r2SCAN+SOC run on Ge₃Si₁₃ [P1], neutral vacant silicon site (site 2 of 7), 32-atom cell, Si-rich (remark: doubtful: it includes the strain energy of another functional's geometry) finished: E_form = 3.66 eV
OFR2 run on Ca₂Au₃InAl₄ intermetallic [P4̄m2], mercury replacing indium, 1 in 4 finished: electronic density of states near the Fermi level (within about 0.4 eV) = 0.410 states/eV per atom
r2SCAN+D3(BJ) run on Hf3S2SeTe3 [P31m] finished: atomic volume = 27.1 Å3/atom
DFT-HSE06 run on tungstenite (WS₂) [P6₃/mmc] finished: calculated energy gap = 1.57 eV [experiment: band gap 1.35 eV (layer-type)]
DFT-PBEsol run on Mg₃Y₃CuZnGa [P3], neutral yttrium interstitial, 27-atom cell finished: electronic density of states near the Fermi level (within about 0.4 eV) = 0.673 states/eV per atom
DFT-r2SCAN run on Zn₆Te₅S [P31m] finished: atomic volume = 26.9 Å3/atom
DFT-HSE06 run on YGaAl2 [P4/mmm], neutral Al vacancy, 32-atom cell, from the pure elements (remark: doubtful: it includes the strain energy of another functional's geometry) finished: E_form = 0.94 eV
rev-vdW-DF2 run on magnesium nickel fluoride MgNi₃F₈ [R3̄m], isolated sheet, 1 layer finished: ionization potential (IP) = 7.44 eV
r2SCAN+rVV10 run on CoAg₂Al₂ intermetallic [I4mm], (100) face, 11.8 Å film (remark: doubtful: it includes the strain energy of another functional's geometry) finished: specific surface energy = 1.64 J m-2
DFT-r2SCAN run on ZnSn₂ intermetallic [Fm3̄m], mercury replacing zinc, 1 in 8 (remark: doubtful) finished: electronic density of states near the Fermi level (within about 0.4 eV) = 0.324 states/eV per atom
DFT-r2SCAN run on titanium palladium silicide Ti₂PdSi₂ [P4/mbm] finished: elastic stiffness coefficient c33 = 230.6 GPa, elastic stiffness coefficient c44 = 126.3 GPa, ν (Hill average) = 0.245, longitudinal sound velocity vl (polycrystalline) = 7.222 km/s, transverse wave speed cT in a polycrystalline solid = 4.195 km/s, ΘD (elastic) = 565.5 K
DFT-HSE06 run on CsKScInO4 [P-1] finished: excess enthalpy over a mechanical mixture of P2/m K₂ScInO₄ and P2/m Cs₂ScInO₄ = 19.12 meV/atom